| crystal | case | functional | remark | NQCC C_Q for ¹⁷O [MHz] | electric field gradient asymmetry parameter |
|---|---|---|---|---|---|
| amorphous InGaZnO4 with a low mass density of 5.53 g cm⁻³ | O atom (neighbours Ga at 1.83 Å (which has 4 O), Zn at 2.02 Å (4 O), In at 2.11 Å (5 O); 2.98 Å from the defect) at interstitial H (charge -1; as H on metal; nearest metals Ga at 1.5 Å, Ga at 2.5 Å, Zn at 2.8 Å, Ga at 3.3 Å and Ga at 3.4 Å) | HSE06 on r²SCAN geometries | such values missed their lab check; a learned potential made the glass; usually not the lowest form at this charge; includes a lasting rearrangement of the glass | 2.95 | 0.41 |